compound & system & functional & remark & result \\
\hline
Al-adatom (2 × 2) structure of the clean AlN(0001) surface & reaction AsH3(g) → AsH2* + H* (dissociative adsorption; AsH2 goes to the Al rest atom and H to the Al adatom) at an adatom and the nearest rest atom (bare Al and bare Al), slab area 1.00 nm² per cell & rev-vdW-DF2//r2SCAN+rVV10 & r2SCAN+rVV10 missed its lab check on barriers; one fragment hasn't reached its own site; other bonds change too & reverse barrier 1.47 eV \\
a Si dangling bond (backed by two Si and one O) near the interface of SiO2 on Si(001) & 1.2 Å into the Si from interface 1, total charge 0, reaction: Si-H + HCl → Si-Cl + H2 & RPBE & one path at one site in one model; not checked against measurements & reverse barrier 2.31 eV \\
β-Si3N4(10-10) with NH2 and NH coverages of 4.5 and 4.5 nm⁻² & etch step (*N)3Si(NH2) + HCl(g) → (*N)2SiCl(NH2) + *NH (HCl breaking the Si-N back bond), supercell cross-section 1.32 nm² & HSE06-D3(BJ)//r2SCAN+rVV10 with a ωB97M-V cluster correction & r2SCAN+rVV10 missed its lab check on barriers; a higher saddle may lie on the way; the saddle covers only a later part of the step; the saddle covers only part of the step & reverse barrier 0.31 eV \\
Ge dangling bond back-bonded to three Ge atoms near the Al2O3/Ge(001) interface & 0.7 Å into the Ge from interface 1, the upper (001) face of Ge against Al2O3, total charge 0, reaction: among the atoms of Ge• + HCl, a step that breaks Ge-Ge, O-H and O-Al and forms Ge-H and Ge-Cl & r2SCAN+rVV10 & one path at one site in one model; a more direct path may be much lower; not checked against measurements & reverse barrier 0.47 eV \\
Ge(111), with one H on each top Ge atom & etch step (*Ge)Ge(OH)3 + HF(g) → *GeH + GeF(OH)3(g) (HF breaking the last Ge-Ge back bond; once the site has reacted with 2 H2O), 1.25 nm² cell & HSE06-D3(BJ)//r2SCAN+rVV10 with a ωB97M-V cluster correction & r2SCAN+rVV10 missed its lab check on barriers; may include the relief of strain in an etched pit & backward barrier from the surface-bound products 2.48 eV \\
monoclinic-phase ZrO2(-111) after hydroxylation, with 2.3 nm⁻² terminal OH, 2.3 nm⁻² bridging OH and 2.3 nm⁻² H2O & etch step *Zr + *OH + HF(g) + HF(g) → *Zr-F + HF(g) + H2O(g) (HF turning OH into H2O, with a second HF as the proton's relay), supercell cross-section 1.33 nm² & RPBE//r2SCAN+rVV10 & not checked against measurements; a higher saddle may lie on the way; a lower path may exist; the product is barely a minimum; the saddle covers only a later part of the step; the saddle covers only part of the step & backward barrier from the surface-bound products 0.02 eV \\
bare Si(100), with buckled dimers (p(2×2)) & reaction Zr(NEtMe)4 → Zr(NEtMe)3* + NEtMe* (dissociative adsorption), 1.18 nm² cell & HSE06-D3(BJ)//r2SCAN+rVV10 & r2SCAN+rVV10 missed its lab check on barriers; a higher saddle may lie on the way; crowded by its periodic images; the saddle covers only a later part of the step; the saddle covers only part of the step & reverse barrier 0.25 eV \\
a Si dangling bond (backed by three O) near the interface of nitrided SiO2 on Si0.75Ge0.25(110) strained to Si & 6.1 Å into the amorphous SiO2 from interface 1, total charge 0, reaction: Si• + H2O → Si-OH + H & RPBE & one path at one site in one model; the bonds that change differ from those named; only one step of a longer route, starting from an intermediate; the products have a lower arrangement; not checked against measurements & reverse barrier 0.61 eV \\
Si dangling bond back-bonded to three Si atoms near the Si2N2O/Si(001) interface & 1.0 Å into the Si from interface 2, total charge 0, reaction: Si• + H2O → Si-OH + H & r²SCAN & one path at one site in one model; the bonds that change differ from those named; the released atom ends up bonded, not free; not checked against measurements & reverse barrier 1.24 eV \\
α-cristobalite SiO2(101) at a single-silanol coverage of 4.9 groups/nm² & etch step (*NH)Si(CH3)3 + HCl(g) → *NH2 + SiCl(CH3)3(g) (HCl breaking the last Si-N back bond), supercell cross-section 1.63 nm² & rev-vdW-DF2//r2SCAN+rVV10 & r2SCAN+rVV10 missed its lab check on barriers; a higher saddle may lie on the way; the saddle covers only a later part of the step; the saddle covers only part of the step & backward barrier from the surface-bound products 0.91 eV \\
a C dangling bond (backed by three Si) near the interface of SiO2 on the polar faces of 4H-SiC & 0.8 Å into the 4H-SiC from interface 2, the C face, (000-1), of 4H-SiC against SiO2, total charge 0, reaction: C-F → bare C + F in a nearby bond & HISS & one path at one site in one model; the products have a lower arrangement; a lower spin state wasn't relaxed; not checked against measurements & reverse barrier 0.26 eV \\
a regular As-As bond near the interface of Al2O3 on As-terminated In0.5Ga0.5As(001) & 1.2 Å into the In0.5Ga0.5As from interface 1, the upper As-terminated (001) face of In0.5Ga0.5As against Al2O3, total charge 0, reaction: among the atoms of As-As + NH3, a step that breaks As-Al, O-Al and N-H and forms As-H & HSE & one path at one site in one model; a more direct path may be much lower; the products have a lower arrangement; not checked against measurements & reverse barrier 0.98 eV \\
Si dangling bond with two Si and one O back bonds near the Si(001)/Al2O3 interface & 0.6 Å into the Si from interface 2, the lower (001) face of Si against Al2O3, total charge 0, reaction: Si• + HF → Si-F + H & HISS & one path at one site in one model; the released atom ends up bonded, not free; an end point may not be fully relaxed; more than one step, with one saddle converged; not checked against measurements & reverse barrier 2.00 eV \\
V_N defect in the interface region of Al2O3 on GaN(0001) & 6.1 Å into the GaN from interface 2, the N face, (000-1), of GaN against Al2O3, total charge +2, reaction: H in the N vacancy → the vacancy + H on a nearby anion & HSE & one path at one site in one model; the products have a lower arrangement; not checked against measurements & reverse barrier 0.99 eV; reaction energy 1.37 eV \\
a Ge dangling bond (backed by three Ge) near the interface of GeO2 on Ge(001) & 1.5 Å into the Ge from interface 2, total charge -1, reaction: Ge-H → bare Ge + H in a nearby bond & r²SCAN & one path at one site in one model; the bonds that change differ from those named; the products have a lower arrangement; not checked against measurements & reverse barrier 0.31 eV \\
Ta(110) with a terrace F coverage of 0.8 nm⁻² & etch step *TaOF + *F → TaOF2(g) (the Ta is an adatom, and takes F from the terrace), 1.23 nm^2 surface supercell & RPBE//r2SCAN+rVV10 & not checked against measurements; a higher saddle may lie on the way; its electronic state is in doubt; the product is barely a minimum & backward barrier from the adsorbed product state 0.06 eV \\
Si dangling bond with one back bond each to Ge, O and Si near the SiO2/Si0.5Ge0.5(001) interface (Si0.5Ge0.5 strained to Si) & 0.7 Å into the Si0.5Ge0.5 from interface 2, total charge -1, reaction: Si-H + H in a bond of the channel → bare Si + H2 & r²SCAN & one path at one site in one model; the bonds that change differ from those named; the products have a lower arrangement; the same calculation in HSE06 missed its lab check & reverse barrier 0.13 eV; reaction energy 1.00 eV \\
adsorbate-free AlSb(110) & reaction GaCl3(g) → GaCl2* + Cl* (dissociative adsorption; GaCl2 goes to the Sb atom and Cl to the Al atom) at two bonded surface atoms (bare Al and bare Sb), periodic surface cell, 1.61 nm² & rev-vdW-DF2//r2SCAN+rVV10 & r2SCAN+rVV10 missed its lab check on barriers; other bonds change too; the saddle may be that of another motion & reverse barrier 0.20 eV \\
unpassivated Cu2O(111) surface & etch step CH2F2(g) → CH2F (on 1 Cu) + F (on 1 Cu), with the surface's Cu-Cu and Cu-Cu formed (CH2F2 breaking its C-F bond), supercell cross-section 1.24 nm² & r2SCAN+rVV10 & not checked against measurements; a higher saddle may lie on the way; the saddle covers only a later part of the step; the saddle covers only part of the step; the surface is metastable, as it has a lower form & reverse barrier 0.98 eV \\
α-Al2O3(0001) after chlorination, bearing 5.1 terminal Cl and 5.1 bridging OH per nm² & reaction O-H* + Ti(OiPr)4 → O-Ti(OiPr)3* + iPrOH (first ligand exchange), periodic surface cell, 1.37 nm² & ωB97M-V//r2SCAN+rVV10 & r2SCAN+rVV10 missed its lab check on barriers; a higher saddle may lie on the way; a lower path may exist; the saddle covers only a later part of the step; the saddle covers only part of the step & backward barrier from the adsorbed products 2.32 eV \\
H2S-covered zinc-blende ZnS(110) (one H2S per top Zn), a third of them dissociated into SH and H & etch step *Zn + *SH + HF(g) + H2O(g) → *Zn-F + H2O(g) + H2S(g) (HF turning SH into H2S, with H2O as the proton's relay), 1.22 nm^2 surface supercell & r2SCAN+rVV10 & not checked against measurements; a lower path may exist; the product is barely a minimum; the reference surface relaxed to a lower form & backward barrier from the adsorbed product state 0.00 eV \\
bare (110) facet of InP & etch step COF2(g) → COF (on 1 P) + F (on 1 In) (COF2 breaking its C-F bond), 1.47 nm^2 surface supercell & RPBE//r2SCAN+rVV10 & not checked against measurements; the path starts from an adduct; the saddle covers only a later part of the step; the saddle covers only part of the step & reverse barrier 0.60 eV \\
clean (0001) surface of Ru & reaction WF6 → WF5* + F* (dissociative adsorption), periodic surface cell, 1.01 nm² & r2SCAN+rVV10 & this method missed its lab check on barriers; a higher saddle may lie on the way; the saddle covers only a later part of the step; the saddle covers only part of the step & reverse barrier 0.23 eV \\
fluorinated w-ZnO(10-10) bearing 11.9 F per nm² & etch step *ZnF + *O + HF(g) + HF(g) → *ZnF-F + *O-H + HF(g), where F is shared with Zn and Zn (HF splitting its H-F bond over ZnF and O, with a second HF as the proton's relay), r(Zn–O) 1.88, 1.93 and 1.99 Å, r(Zn–F) 2.05 Å in the initial state, 1.34 nm² cell & HSE06-D3(BJ)//r2SCAN+rVV10 & not checked against measurements; a barrierless path may exist; a higher saddle may lie on the way; the saddle covers only a later part of the step; the saddle covers only part of the step; the saddle may be that of another motion; the surface is metastable, as it has a lower form & backward barrier from the surface-bound products -0.05 eV \\